Computed values

Sc4As3Se in Pm-3m, spin-orbit: if heavy by DFT-r2SCAN → phonon-limited resistivity at 300 K along the most conductive direction (r2SCAN, with any spin-orbit correction) 18.18 μΩ cm, resistivity anisotropy ρ<sub>max</sub>/ρ<sub>min</sub> (r2SCAN, with any spin-orbit correction) 1.00, ρ<sub>ph</sub>(77 K) from Ziman's resistivity formula 1.84 μΩ cm, relative increase in electron-phonon resistivity with temperature at 300 K in r²SCAN (spin-orbit correction included, if any) 0.386 % per K, electron Drude lifetime τ<sub>D</sub> at T = 300 K from r2SCAN, with spin–orbit correction if any 19.8 fs, plasma frequency (r2SCAN, with any SOC correction) 3.68 eV
NaSrTa<sub>2</sub>O<sub>6</sub> in R-3 by DFT-PBEsol → E<sub>form</sub> -2.9 eV/atom
orthorhombic Li3UF6 in Cmcm by r2SCAN+U → G-modulus 42 GPa, E 108 GPa
La4Se4I in I4/m by DFT-r2SCAN → G-modulus 25 GPa, E 64 GPa
SrCuP<sub>3</sub> in P2<sub>1</sub>2<sub>1</sub>2<sub>1</sub> by DFT-r2SCAN → net spin moment 0.0 μB per atom
MgTe in Fm-3m, temperature: 300 by Boltzmann equation in r2SCAN+rVV10 → isotropic average of the lattice thermal conductivity tensor at 300 K (Boltzmann transport, r2SCAN meta-GGA) 5.09 W/m·K, κ<sub>lat</sub> along the lowest-conductivity axis (T = 300 K, BTE, r²SCAN) 5.09 W/m·K, κ<sub>L</sub>,max/κ<sub>L</sub>,min at 300 K (r2SCAN, BTE) 1.00, r2SCAN Boltzmann-equation mean phonon linewidth relative to frequency at 300 K 7.10 %, wave-like tunneling fraction of the lattice thermal conductivity at 300 K from the Boltzmann transport equation with r2SCAN 2.00 %
BaTa<sub>3</sub>Nb<sub>5</sub>O<sub>14</sub> in Pmc2<sub>1</sub>, gap: own, wavelength: 248, period: 100, width: 30, height: 150 by r2SCAN, with independent particles → n (film, λ = 248 nm) 2.98, extinction coefficient k of the film at 248 nm 1.24
ordered Hg<sub>0.5</sub>Zn<sub>0.5</sub>BeTe<sub>2</sub> in Pmm2 by r2SCAN+rVV10 → net spin moment 0.0 μB per atom